Computed values

HSE06-D3(BJ) on r²SCAN+rVV10 geometries run on one F atom on free-standing graphene with a six-atom hole (one ring) whose 6 rim atoms each carry one H (remark: barely checked against measurements) finished: change in adsorption energy from the pristine sheet to the deepest site, negative if more strongly bound = -1.22 eV
RPBE-D3(0) on r²SCAN+rVV10 geometries run on one P atom on free-standing monolayer h-BN with a four-atom hole (one N and its three neighbours) (remark: barely checked against measurements; bonds of the sheet break open) finished: change in adsorption energy from the pristine sheet to the deepest site, negative if more strongly bound = -6.67 eV
HSE06+rVV10 on r²SCAN+rVV10 geometries run on one K atom on free-standing monolayer 1T-PtSe2 with one Pt vacancy (remark: the same calculation in r2SCAN+rVV10 missed its lab check) finished: energy at the through-sheet saddle point with respect to an adatom on the defect-free sheet = 0.41 eV
HSE06-D3(BJ) on r²SCAN+rVV10 geometries run on one C atom on defective freestanding ML h-BN (single V_B) (remark: r2SCAN+rVV10 missed the one such barrier measured; partly strain, at r2SCAN+rVV10's lattice constant) finished: ΔETS (permeation, pristine-sheet adatom reference) = -12.77 eV
rev-vdW-DF2 on r²SCAN+rVV10 geometries run on single Cr atom on freestanding 1H-WS2 monolayer with two adjacent S column vacancies (four S atoms missing) (remark: the same calculation in r2SCAN+rVV10 missed its lab check) finished: energy at the through-sheet saddle point with respect to an adatom on the defect-free sheet = -0.03 eV
HSE06-D3(BJ) on r²SCAN+rVV10 geometries run on single Br atom on freestanding graphene with a pore formed by removing one C₆ ring and replacing the 6 edge atoms with O (remark: barely checked against measurements) finished: change in adsorption energy from the pristine sheet to the deepest site, negative if more strongly bound = -0.16 eV